Computed values

Q: What does r²SCAN+SOC give for a P dopant on an As site in Rb<sub>2</sub>KAs (P6<sub>3</sub>/mmc) (1 out of 8)?
A: The substitutional energy is 0.5 eV.

Task: estimate the r²SCAN+SOC result for a neutral Pd-on-V antisite (site 2 of 7) in V13Pd3 (Amm2) (32-atom cell).
Answer: average DOS within approximately ±0.4 eV of the Fermi level 0.939 states/eV per atom

Task: estimate the GGA-PBEsol result for neutral Xe in an interstitial position in Ti<sub>2</sub>AlSn (P4/mmm) (supercell size: 32 atoms).
Answer: average DOS within approximately ±0.4 eV of the Fermi level 0.769 states/eV per atom

Task: estimate the r²SCAN result for MgCuZn<sub>2</sub>Se<sub>4</sub> (I-42m).
Answer: average DOS within approximately ±0.2 eV of the Fermi level 0.658 states/eV per atom

Q: What does rVV10 give for a neutral Sn-on-Nb antisite (site 2 of 2) in SnZrNb<sub>2</sub>S<sub>8</sub> (P2/m) (supercell size: 24 atoms)?
A: The average DOS within approximately ±0.4 eV of the Fermi level is 0.407 states/eV per atom.

Task: estimate the rev-vdW-DF2 result for a Ru dopant on a Zr site in rock-salt ZrN (Fm-3m) (6.25% Ru doping).
Answer: average DOS within approximately ±0.4 eV of the Fermi level 0.384 states/eV per atom

Q: What does r²SCAN+rVV10 give for Ba<sub>3</sub>Fe<sub>2</sub>O<sub>5</sub>Te (P4/mmm) (remark: not the ground state)?
A: The average DOS within approximately ±0.4 eV of the Fermi level is 0.318 states/eV per atom, the spin polarization near the Fermi level is -55.94 % and the largest atomic spin magnetic moment is 3.853 μ_B.

Task: estimate the PET-OMat-S (machine-learned potential) result for Pt<sub>2</sub>AuZn<sub>3</sub> (P4/mmm).
Answer: C<sub>44</sub> 47.51 GPa, Poisson's ratio (Voigt–Reuss–Hill average) 0.366, polycrystalline longitudinal sound velocity 3.742 km/s, shear sound speed (polycrystalline) 1.722 km/s and Debye temperature Θ<sub>D</sub> from the average sound velocity 233.3 K

Task: estimate the GGA-PBEsol result for Co2Ni3Si10 (I4/mmm).
Answer: average DOS within approximately ±0.4 eV of the Fermi level 0.179 states/eV per atom, Hill-averaged shear modulus G<sub>H</sub> 80.15 GPa, polycrystalline Young's modulus (Hill) 209.1 GPa, C<sub>11</sub> 301.6 GPa, C<sub>12</sub> 86.34 GPa and C<sub>13</sub> 144.9 GPa

Task: estimate the HSE result for a Ni dopant on a Pd site (next to 4 In, 6 Pd and 4 Zn) in Pd<sub>3</sub>ZnIn<sub>2</sub> (P4/mmm) (1 out of 12).
Answer: average DOS within approximately ±0.4 eV of the Fermi level 0.301 states/eV per atom

Task: estimate the BEEF-vdW result for BaZn (P6<sub>3</sub>/mmc) (remark: doubtful: it includes the strain energy of another functional's geometry).
Answer: formation energy from the elements -0.2 eV per atom

Task: estimate the BEEF-vdW result for FrSnAs (P63mc).
Answer: electron effective mass m* 0.87 m₀

Task: estimate the GGA-PBEsol result for W substituting for V in Cs2AgVS4 (Fddd) (1 in 4).
Answer: total spin moment per cell 1 μ_B and largest atomic spin magnetic moment 0.266 μ_B

Q: What does optB88-vdW give for the (10-11) facet of BaCa<sub>2</sub>P<sub>2</sub> (P-3m1) (d<sub>slab</sub> = 7.2 Å) (remark: doubtful: it includes the strain energy of another functional's geometry)?
A: The E<sub>surf</sub> is 0.6 J/m².

Q: What does vdW-DF-cx give for CdScBi (P4/nmm)?
A: The theoretical band-gap energy is 0.0 eV.

Q: What does r²SCAN+rVV10 give for a Co dopant on an Au site in A15 V<sub>3</sub>Au (1 out of 8)?
A: The substitutional energy is -0.2 eV.

Task: estimate the HSE result for a neutral potassium self-interstitial in RbK2LaBr6 (R3, no. 146) (40-atom supercell).
Answer: theoretical widest band gap in the vicinity of the Fermi level 5.180 eV, theoretical HOMO-LUMO energy gap ΔE<sub>HL</sub> 0.296 eV, total spin moment per cell 1 μ_B and largest atomic spin magnetic moment 0.427 μ_B

Task: estimate the SevenNet-0 (machine-learned potential) result for the (11-20) facet of Nb<sub>2</sub>C (P-3m1) (d<sub>slab</sub> = 4.7 Å).
Answer: E<sub>surf</sub> 2.7 J/m²

Q: What does vdW-DF-cx give for a neutral Rb vacancy in vacancy-ordered double perovskite Rb<sub>2</sub>TiBr<sub>6</sub> (supercell size: 36 atoms) (remark: doubtful)?
A: The total spin moment per cell is 0.001 μ_B and the largest atomic spin magnetic moment is 0.000 μ_B.

Task: estimate the r²SCAN result for RbScCr<sub>2</sub>O<sub>8</sub> (C2/m).
Answer: unit cell dimension a 9.058 Å, lattice parameter b 5.607 Å and c lattice constant 8.097 Å

Q: What does AM05 give for a neutral Se vacancy (6-fold site) in CaY<sub>6</sub>Se<sub>8</sub> (Fm-3m) (60-atom cell, μ<sub>i</sub> = μ<sub>i</sub>(pure element)) (remark: doubtful: it includes the strain energy of another functional's geometry)?
A: The formation energy is 3.8 eV.

Q: What does M06-SX give for an As dopant on a Se site (site 3 of 4) in Ga<sub>8</sub>Te<sub>3</sub>Se<sub>4</sub>S (P1) (1 out of 8)?
A: The theoretical widest band gap in the vicinity of the Fermi level is 0.834 eV and the theoretical HOMO-LUMO energy gap ΔE<sub>HL</sub> is 0.000 eV.

Q: What does r²SCAN+rVV10 give for neutral H in an interstitial position in ThNAt (P4/nmm) (supercell size: 24 atoms)?
A: The total spin moment per cell is 1 μ_B and the largest atomic spin magnetic moment is 0.270 μ_B.

Task: estimate the DFT-LDA result for In2BiSb3 (P-6m2).
Answer: average DOS within approximately ±0.4 eV of the Fermi level 0.532 states/eV per atom